Q: What does a mean-field microkinetic model on optB88-vdW//rev-vdW-DF2 (worse than guessing on published processes) give for thermal atomic layer deposition of NiSi on Ni/Si-terminated NiSi(111) using Ni(Me-amd)2 followed by SiH3CH3 (doses: 10 Pa for 2 s then 100 Pa for 10 s, with 5 s purges, Me-amd: N,N'-dimethylacetamidinate) (remark: this model missed its lab check; growth from the precursor alone may be false; the precursor already loosens a ligand as it lands; the model has no sink for the precursor's carbon, so any that stays limits growth; no growth of NiSi, with solid C favoured; that may be false, as this functional puts deposition too far uphill)?
A: The net Ni growth per cycle at 100 °C is 0.00 atoms/nm² and the net Si growth per cycle at 100 °C is 0.00 atoms/nm².

Q: What does a mean-field microkinetic model on rev-vdW-DF2 (worse than guessing on published processes) give for thermal ALD of NiSi2 on Si-terminated NiSi2(111) from Ni(CH2CHCH2)Cp, then SiH2Cl2 (doses: 10 Pa for 2 s then 100 Pa for 10 s, with 5 s purges) (remark: this model missed its lab check; growth from the precursor alone may be false; the model has no sink for the precursor's carbon, so any that stays limits growth; some by-products' volatility is assumed; saturation is unsure, as dense layers rebuild the surface; no growth of NiSi2, with solid C favoured; that may be false, as this functional puts deposition too far uphill; not yet steady)?
A: The net Ni growth per cycle at 100 °C is 0.00 atoms/nm² and the net Si growth per cycle at 100 °C is 0.00 atoms/nm².